Calculated properties

- substitutional Si on the Hf site near the interface of orthorhombic Hf₀.₅Zr₀.₅O₂(100) on amorphous SiO₂, interface 1, 6.3 Å deep in orthorhombic Hf₀.₅Zr₀.₅O₂, O coordination 7: HSE06 (remark: one site in one model; a metastable level; this method missed its lab check) (+1/0) charge transition level above the VBM of orthorhombic Hf₀.₅Zr₀.₅O₂ 1.01 eV, (+1/0) charge transition level relative to the o-Hf₀.₅Zr₀.₅O₂ CBM, measured downward 4.56 eV, E(+1/0) − E_V, with E_V of amorphous SiO₂ 1.67 eV, thermodynamic transition level (+1/0), energy below the conduction band minimum of amorphous SiO₂ 5.81 eV, (0/-1) charge transition level above the VBM of orthorhombic Hf₀.₅Zr₀.₅O₂ 5.12 eV, (0/-1) charge transition level relative to the o-Hf₀.₅Zr₀.₅O₂ CBM, measured downward 0.45 eV
- interstitial O near the interface of orthorhombic Hf0.5Zr0.5O2(100) on amorphous Al2O3, 0.6 Å into the orthorhombic Hf0.5Zr0.5O2 from interface 1, bonded to 1 Hf + 1 O + 1 Zr at charge 0, bonded to 2 Al + 1 Hf + 1 Zr at charge -2: r²SCAN (remark: one site in one model; a metastable level in HSE06; the defect moves or rebonds away from this site; its depth differs with its charge; the same calculation in HSE06 missed its lab check) (-1/-2) charge transition level above the VBM of orthorhombic Hf₀.₅Zr₀.₅O₂ 1.29 eV